Calculated properties

crystal	symmetry	case	functional	electronic density of states near the Fermi level (within about 0.2 eV) [states/eV per atom]
HfIrSn	#216	(1 1 0) face, 11.1 Å thick film	DFT (PBEsol)	0.903